Simulation summary

We ran r2SCAN on a (010) slab of Zn2BeO3 (Cc, monoclinic) and found that its surface formation energy is 1.2 J m-2. When a (22-1) slab of BiIn(BO3)2 (C2, monoclinic) is calculated with r2SCAN, the surface formation energy is 0.7 J m-2. When a (0001) slab of Sc2MgN (R-3m, rhombohedral) is calculated with r2SCAN, the surface formation energy is 1.1 J m-2. We ran r²SCAN+rVV10 on a (100) slab of BiGa3(NO2)4(NO3)16 (I-4, tetragonal) and found that its surface formation energy is 0.2 J m-2. We ran r²SCAN+rVV10 on a (02-21) slab of Ba2Mg15Al2 (R-3m, rhombohedral) and found that its surface formation energy is 0.8 J m-2. When a (111) slab of Ca6TaO8 (Fm-3m, cubic) is calculated with r2SCAN, the surface formation energy is 0.7 J m-2. We ran r2SCAN on a (001) slab of InNbO4 (C2/m, monoclinic) and found that its surface formation energy is 0.7 J m-2. When a (112) slab of AgCuCdSnSe4 (I-4, tetragonal) is calculated with r²SCAN+rVV10, the surface formation energy is 0.6 J m-2. We ran r²SCAN+U+rVV10 on a (10-10) slab of serpentine Ni3Ge2O5(OH)4 (P31m, trigonal) and found that its surface formation energy is 1.7 J m-2. We ran r2SCAN on a (100) slab of spinel CdAl2O4 (same facet, different termination) (remark: may be polar) and found that its surface formation energy is 1.8 J m-2. We ran r2SCAN on a (0001) slab of Hf5Ga3 (P63/mcm, hexagonal) and found that its surface formation energy is 1.9 J m-2. When a (310) slab of Ru2O5 (C2/c, monoclinic) is calculated with r2SCAN, the surface formation energy is 1.2 J m-2. When a (112) slab of UCrC2 (Pnma, orthorhombic) is calculated with r2SCAN, the surface formation energy is 1.9 J m-2. When a (132) slab of Al7Ti8SbN16 (P-1, triclinic) is calculated with r2SCAN, the surface formation energy is 1.1 J m-2. When the (110) surface of La3Si2O (C2/c) is calculated with r²SCAN+rVV10, the surface formation energy is 0.9 J m-2. We ran vdW-DF-cx on a (0001) slab of PtS (R-3m, rhombohedral) and found that its surface formation energy is 0.3 J m-2. When a (103) slab of Sc3GeSe2 (Immm, orthorhombic) is calculated with r²SCAN+rVV10, the surface formation energy is 0.8 J m-2. We ran r2SCAN on a (0001) slab of Cd2Ti3O8 (P63mc, hexagonal) (remark: may be polar) and found that its surface formation energy is 0.9 J m-2. When the (100) surface of Cs16SeF15 (Fm-3m) is calculated with r2SCAN (remark: perhaps lowered by a distortion), the surface formation energy is 0.2 J m-2. We ran r2SCAN on the (103) surface of LuPt2Si2 (I4/mmm) and found that its surface formation energy is 1.2 J m-2. When a (110) slab of Cu19Sn16 (P1, triclinic) is calculated with r2SCAN, the surface formation energy is 0.9 J m-2. We ran r2SCAN on a (001) slab of Ba2Zn(PO4)2 (C2/m, monoclinic) and found that its surface formation energy is 0.4 J m-2. We ran r2SCAN on a (10-14) slab of Ti3MoIr2 (P-3m1, trigonal) and found that its surface formation energy is 3.0 J m-2. When the (0001) surface of SrGaGe (P63/mmc) is calculated with r2SCAN, the surface formation energy is 0.9 J m-2. When a (001) slab of pyroxene-type BiGaO3 is calculated with r²SCAN+rVV10, the surface formation energy is 0.8 J m-2. When the (110) surface of ThWSi2 (Pnma) is calculated with r²SCAN+rVV10, the surface formation energy is 1.9 J m-2. When a (111) slab of Ce4Rh12Si (Im-3m, cubic) is calculated with r2SCAN, the surface formation energy is 1.8 J m-2. We ran r2SCAN on a (010) slab of Sc6Ni5Ru (Cmmm, orthorhombic) (spin-paired calculation) and found that its surface formation energy is 1.5 J m-2. We ran r²SCAN+rVV10 on a (001) slab of BaAs3 (C2/m, monoclinic) and found that its surface formation energy is 0.5 J m-2. We ran r²SCAN+rVV10 on a (0001) slab of PdTe2 (P-3m1, trigonal) and found that its surface formation energy is 0.4 J m-2. When a (105) slab of SrNi2As2 (I4/mmm, tetragonal) (spin-paired calculation) is calculated with r²SCAN+rVV10, the surface formation energy is 0.9 J m-2. When a (100) slab of MgZr4N5 (I4/m, tetragonal) is calculated with LDA, the surface formation energy is 2.4 J m-2.